Compound, Symmetry, Case, Functional, Remark, Result
wurtzite-structured Zn0.67Mg0.33O(0001) thin film with zirconium-terminated ZrB2(0001) top and bottom electrodes shorted together, -, "thickness 8 cation planes, zigzag-chain ordered alloy (minority cation), AlB2-type ZrB2 electrodes strained to the film's lattice, monodomain", RPBE on r2SCAN+rVV10 geometries, "the same calculation in r2SCAN+rVV10 missed its lab check; an interface reacted; sensitive to the k-mesh; carriers spilled into the film in r2SCAN+rVV10, so barriers and fields reflect a pinned band edge, not the interface; includes any change in the interface's bonding", change in the electron barrier on polarization switching (pointing away from the electrode minus toward it) -0.83 eV
Ti36Si24C40 in amorphous form, -, "melt-quenched, static structure", r2SCAN + Kubo-Greenwood on PBEsol geometries, this method missed its lab check on glasses; glasses richer in Si come out far too low; some light atoms bonded to each other; not fully relaxed; a learned potential made the glass, residual resistivity 243 μΩ cm
the gas-phase dissociation MoCl5(hmds)⁻ → MoCl4(hmds) + Cl⁻, -, hmds: bis(trimethylsilyl)amido, ωB97M-V//ωB97X-D3(BJ), not checked against measurements; far from the other functionals, dissociation energy at 0 K 1.44 eV
amorphous indium gallium zinc oxide with an atomic ratio of In:Ga:Zn = 1:4:1, -, "Ga atom (neighbours O at 1.90, 1.90, 1.90 and 2.14 Å; H at 1.68 Å; nearest metal Zn at 2.85 Å; 1.68 Å from the defect) at interstitial H (charge -1; as H on metal; nearest metals Ga at 1.7 Å, Zn at 1.9 Å, Zn at 2.6 Å, Ga at 3.1 Å and Ga at 3.3 Å)", r2SCAN, such values missed their lab check; a learned potential made the glass; usually not the lowest form at this charge, quadrupole coupling C_Q of ⁷¹Ga 18.1 MHz; field-gradient asymmetry η 0.80
tantalum diboride, P6/mmm, "Ga diffusing by the vacancy mechanism, Ta-site substitutional–vacancy pair, vacancy also on the Ta site", r2SCAN, not checked against measurements; the ideal crystal is unstable in this method; activation energies built on it missed their lab check, migration barrier (within the (001) plane) 4.64 eV; upper bound on the migration barrier (in all three dimensions) 7.28 eV; top of the highest hop in which the guest moves (above the lowest guest-vacancy pair) 4.64 eV
WO2Cl2···SiCl3 pre-reaction complex for gas-phase abstraction leading to WO2Cl + SiCl4, -, S = 1/2, r2SCAN-D4//ωB97X-D3(BJ), not checked against measurements; strong spin-orbit coupling is left out, enthalpy at 298 K relative to the separated reactants -11.9 kJ/mol
an N dangling bond (backed by three Ga) near the interface of SiO2 on the polar faces of Al0.25Ga0.75N, -, "1.0 Å into the Al0.25Ga0.75N from interface 2, the N face, (000-1), of Al0.25Ga0.75N against SiO2, total charge 0, reaction: N-H + H′2 → N-H′ + HH′", RPBE + transition-state theory with a kT/h prefactor, one path at one site in one model; not checked against measurements, log10 of the zero-point-corrected forward rate per second (at 125 °C) -32.3; log10 of the zero-point-corrected forward rate per second (at 400 °C) -13.6; log10 of the zero-point-corrected reverse rate per second (at 125 °C) -32.3; log10 of the zero-point-corrected reverse rate per second (at 400 °C) -13.6
polar orthorhombic (Pca21) HfO2 with Ba on 3.12% of the cation sites and Nb on 6.25% of the cation sites, -, "zero stress, one Hf29Nb2BaO64 SQS supercell, coherent switching path through the t-phase", r2SCAN+rVV10, not checked against measurements, "switching barrier 65.6 meV per formula unit; energy of the reversed state relative to the start, with the dopants left in place -7.8 meV per formula unit; spontaneous polarization (half the charge switched along c) 54.1 μC/cm²"
2H-phase MoTe2 (P63/mmc) with 4.17% Hf-for-Mo substitution (dopant concentration 5.4×10²⁰ cm⁻³), -, "3D bulk layered phase, charge-neutral ordered dopants, undoped r2SCAN+rVV10 cell, mm2 dopant site, no spin-orbit", r2SCAN on r2SCAN+rVV10 geometries, "not checked against measurements; another form is close in energy, and other methods may prefer it; its carriers are neither clearly free nor bound", magnetic moment per dopant 1.98 μB; magnetic moment on Hf 0.09 μB; magnetic moment on Hf's neighbors -0.04 μB
single Ge atom adsorbed on Pt(100), -, -, transition-state theory on RPBE with r2SCAN+rVV10's prefactor, the same calculation in r2SCAN+rVV10 missed its lab check on barriers, rate per path of hopping in the easiest direction (25 °C) 0.0050 s⁻¹; rate per path of hopping in the easiest direction (100 °C) 5.0 s⁻¹; rate per path of hopping in the easiest direction (250 °C) 13000 s⁻¹; rate per path of hopping in the easiest direction (400 °C) 1e+06 s⁻¹
surface reaction MoO2I2_ads → MoOI2_ads + O_ads on Mo(321) with 10.8 × 10¹⁴ cm⁻² of preadsorbed H, -, slab area 1.11 × 10⁻¹⁴ cm² per cell, optB88-vdW//rev-vdW-DF2, "the same calculation in rev-vdW-DF2 missed its lab check on clean surfaces' barriers; the layer rearranges into a higher form than its reference, and a lower one may exist", "energy of the transition state relative to the gas-phase reactant -4.42 eV; energy of the transition state less that on the clean surface, both relative to the gas 2.33 eV"
HNMe2 adsorbed on bare NiO(100), -, "coverage 0.73 per nm², intact", r2SCAN+rVV10, no Hubbard U, net Bader charge on the adsorbate 0.10 e; vacuum level shift on adsorption -0.59 eV; magnitude of the adsorbate's Hirshfeld spin moment 0.05 μB
near-interface C_O plus H in an a-Al2O3/a-In3GaZn2O8 stack, -, "z = 5.3 Å into amorphous In3GaZn2O8, with z = 0 at interface 1", TASK, one site in one model; one charge is only metastable; the passivant doesn't stay bonded at the defect; includes a wider rearrangement of the stack; an unsure charge correction; its depth differs with its charge; the same calculation in HSE06 missed its lab check, transition level above valence band of amorphous In3GaZn2O8 (+5/+4) 5.98 eV
BH2OC(CH3)(CHC(CH3)(O))* → acac* + BH2* on Ru(0001), -, acac: acetylacetonate, r2SCAN+rVV10//rev-vdW-DF2, "the same calculation in rev-vdW-DF2 missed its lab check; a lower, chelated state may have been missed", activation barrier from the adsorbed reactant 1.10 eV
Ga dangling-bond centre with two As and one O neighbours near the interface of Al2O3 and cation-terminated In0.5Ga0.5As(001), -, "0.5 Å into the In0.5Ga0.5As from interface 1, the upper cation-terminated (001) face of In0.5Ga0.5As against Al2O3, total charge 0, reaction: among the atoms of Ga• + NH3, a step that breaks N-H and forms Ga-H and Al-O", RPBE + transition-state theory with a kT/h prefactor, one path at one site in one model; a more direct path may be much lower; not checked against measurements, log10 of the zero-point-corrected forward rate per second (at 125 °C) -3.4; log10 of the zero-point-corrected forward rate per second (at 400 °C) 3.5
ordered In0.5Al0.5P, P-4m2, Zn_Al, HSE06, not checked against measurements, highest stable charge 0.00 e; lowest stable charge -1 e
SiH2(NEt2)2 adsorbed on a free monolayer of h-BN, -, "non-dissociative adsorption, θ = 0.74 nm⁻²", r2SCAN+rVV10, -, shortest nonbonded distance from adsorbate H to surface B 2.57 Å
monoclinic zirconium oxide, -, "nearest-neighbor Ti_Zr–C_O pair, charge +1, spin 1/2, on the O site with 3 Zr at a mean 2.09 Å, about C1 symmetry, nucleus: Ti with 1 C at 1.97 Å and 6 O at 1.98 to 2.28 Å, part of the defect, 1.97 Å from the atom with the most spin", r2SCAN on HSE06 geometries, this charge is never the stable one, net spin on the atom (in its Voronoi cell) 0.100 electrons
NH-terminated TiN(111) (1 ML of NH on the sites of the next N layer), -, "surface N atom (bonded to 3 Ti, and to B of the adsorbate; 0.1 Å above the adsorbate-free surface's top heavy atom) beside the adsorbed product of the step N-H* + BCl3 → N-BCl2* + HCl, coverage = 1.08/nm2", RPBE ΔSCF on r2SCAN+rVV10 geometries, "its lab check passed, but had no case like this; an idealized termination; the product may have lower forms", "core-level N 1s binding energy (from the Fermi level, calibrated to one measured line) 396.73 eV; core-level N 1s binding-energy shift (relative to the substrate's own line) -0.49 eV"
aqueous cleavage of the Ge-O bond of Ge(GeH3)3-OGeH3 (a cluster model of germanium's native oxide) by HF with H3O⁺, -, "3 additional explicit water molecules, 1 M preassociated etchant, associative pathway", ωB97M-V/C-PCM//B3LYP-D4, this method missed its lab check; the change with temperature is unreliable, "log10 of the Eyring rate per bond in s⁻¹ (80 °C, 1 mol/L of preassociated etchant) 7.3"
a-InGaO (In:Ga = 1:5), -, "O atom (neighbours Ga at 1.78 Å (which has 4 O), Ga at 1.86 Å (5 O); 2.41 Å from the defect) at an O vacancy (charge +2; the missing O was bonded to 3 Ga; nearest metals Ga at 1.9 Å, Ga at 2.2 Å, Ga at 2.8 Å, Ga at 3.0 Å and Ga at 3.3 Å), broadening = 1 eV, energy calibrated to expt. ZnO peak", r2SCAN with half a core hole, such values missed their lab check; a learned potential made the glass; includes a lasting rearrangement of the glass, onset of the O K-edge absorption (where the cross-section reaches 0.25 Mb) 532.09 eV; centroid of the O K-edge absorption (over 528 to 548 eV) 538.63 eV; peak energy of the O K-edge absorption (1st of 3 peaks) 534.4 eV; peak energy of the O K-edge absorption (2nd of 3 peaks) 537.3 eV; peak energy of the O K-edge absorption (3rd of 3 peaks) 543.6 eV
"(-111)-oriented monoclinic HfO2 with a hydroxylated surface holding 2.3 terminal OH, 2.3 bridged OH and 2.3 H2O per square nanometre", -, "C atom (in C9H21O3Ti; bonded to 3 H and C; one of 6 alike) of the adsorbed product of the step O-H* + Ti(OiPr)4 → O-Ti(OiPr)3* + iPrOH, coverage = 0.76/nm2", PBEsol ΔSCF on r2SCAN+rVV10 geometries, not checked against measurements; the product may have lower forms, core-level C 1s binding-energy shift (relative to C bonded to 3 H and C in gaseous Ti(OiPr)4) -0.56 eV
beta-gallia, C2/m, "nearest-neighbor N_O–Li_Ga pair, charge +1, at a 3-fold site of O and a 4-fold site of Ga, C1 symmetry, local vibrational mode: the only one, mainly a stretch of O-N", PBEsol at r2SCAN's lattice, "its lab check passed, but had no case like this", harmonic wavenumber 1342 cm-1
ordered In0.25Al0.75P, P-43m, "Ba_Al, ordered alloy, under the most favorable growth conditions for the defect, Δμ_Ba = -2.41 eV and Δμ_Al = -1.19 eV relative to the elemental phases", r2SCAN with HSE06 band edges, not converged with the cell's size; an unsure finite-size correction; not checked against measurements, formation energy with Fermi level at valence band top (charge +3) 3.21 eV
gas-phase dissociative electron attachment e⁻ + MgCp(CF3) → Mg(CF3) + Cp⁻, -, -, ωB97M-V//ωB97X-D3(BJ), not checked against measurements, thermochemical threshold energy at 0 K 1.88 eV
"cubic rocksalt (B1) ZnO doped with tin on 4.17% of the cation sites, charge-balanced by vacancies on 4.17% of the cation sites", -, "zero pressure, one Zn44Sn2O48 SQS", r2SCAN+rVV10, this method missed its lab check, energy relative to the wurtzite phase 70.7 meV per formula unit
"Al2O3(0001) (α phase, hydroxylated, terminal OH: 5.1 nm⁻², bridging OH: 5.1 nm⁻²)", -, "Si atom (in C3H9Si; bonded to 3 C, and to O of the surface) of reacted SiMe3Cl (split into C3H9Si (on O) and Cl (on Al)), coverage = 0.73/nm2", HSE06 ΔSCF on r2SCAN+rVV10 geometries, not checked against measurements; other products may be lower, core-level Si 2p3/2 binding-energy shift (relative to Si bonded to 3 C and Cl in gaseous SiMe3Cl) 0.54 eV
Se_S + V_S (same atomic plane) in a free-standing 2H-MoS2 ML, -, -, HSE06, "a lower bound, as the guest's own compounds aren't counted; not checked against measurements", "formation energy when neutral (Mo-rich, with Se from solid Se) 0.28 eV; formation energy when neutral (S-rich, with Se from solid Se) 3.21 eV"
IrAl, Pm-3m, "free-standing 5.08 nm thick (110) film, 24 atomic layers, 300 K, current along [001]", PBEsol on rescaled r2SCAN geometries, not checked against measurements, ballistic conductance per width (Fermi level shifted by -0.2 eV) 25.0 G₀/nm; ballistic conductance per width (Fermi level shifted by -0.1 eV) 25.1 G₀/nm; ballistic conductance per width (Fermi level shifted by +0.1 eV) 25.3 G₀/nm; ballistic conductance per width (Fermi level shifted by +0.2 eV) 32.3 G₀/nm
wurtzite aluminum nitride, -, "Na_Al, charge -1, spin 1/2, about Cs symmetry, nucleus: N with 3 Al at 1.88 to 1.91 Å and 1 Na at 2.22 Å, with the most spin", HSE06, -, net p spin on the atom (in its PAW sphere) 0.498 electrons
hexagonal lanthanum(III) oxide, -, "nearest-neighbor N_O–N_O pair, charge +1, spin 1/2, on the O site with 6 La at a mean 2.73 Å and the O site with 4 La at a mean 2.39 Å, about Cs symmetry, nucleus: N with 1 N at 1.36 Å and 3 La at 2.34 to 2.50 Å, part of the defect, 1.36 Å from the atom with the most spin", DD-PBE0 on HSE06 geometries, this charge is never the stable one, isotropic ¹⁴N hyperfine coupling a 8.35 MHz; axial ¹⁴N hyperfine coupling b (A∥ = a + 2b) 18.5 MHz; quadrupole coupling eQVzz/h of ¹⁴N -4.05 MHz; net spin on the atom (in its Voronoi cell) 0.389 electrons
"SiMe3(NMe2) adsorbed on Ge(100)-(2×1), with one SH and one H on each dimer, and every SH on the same side of the row", -, "non-dissociative adsorption, θ = 0.78 nm⁻²", r2SCAN+rVV10, "at best metastable, as a reacted form is lower in r2SCAN+rVV10", "shortest hydrogen bond (S-H···N, from the surface's H to the acceptor) 1.72 Å; largest change in Si-N bond length on adsorption 0.033 Å; largest change in C-N bond length on adsorption 0.013 Å; largest change in Si-C bond length on adsorption -0.011 Å"